Calculated properties

AgCuVO4 [Pnma] / r²SCAN / Ag root mean square displacement (1D RMSD) at 0 K 0.045 angstrom / Cu root mean square displacement (1D RMSD) at 0 K 0.045 angstrom / V root mean square displacement (1D RMSD) at 0 K 0.040 angstrom / O root mean square displacement (1D RMSD) at 0 K 0.063 angstrom
BaMgSn [Pnma] / r²SCAN / Ba root mean square displacement (1D RMSD) at 0 K 0.043 angstrom / Mg root mean square displacement (1D RMSD) at 0 K 0.065 angstrom / Sn root mean square displacement (1D RMSD) at 0 K 0.041 angstrom
EuSnF7 [P21] / r²SCAN / Eu root mean square displacement (1D RMSD) at 0 K 0.032 angstrom / Sn root mean square displacement (1D RMSD) at 0 K 0.033 angstrom / F root mean square displacement (1D RMSD) at 0 K 0.070 angstrom
SrMg5P4 [P-3m1] / r²SCAN / Sr root mean square displacement (1D RMSD) at 0 K 0.042 angstrom / Mg root mean square displacement (1D RMSD) at 0 K 0.060 angstrom / P root mean square displacement (1D RMSD) at 0 K 0.051 angstrom
NiCo2F6 [P42/mnm] / r²SCAN+U / Ni root mean square displacement (1D RMSD) at 0 K 0.040 angstrom / Co root mean square displacement (1D RMSD) at 0 K 0.041 angstrom / F root mean square displacement (1D RMSD) at 0 K 0.062 angstrom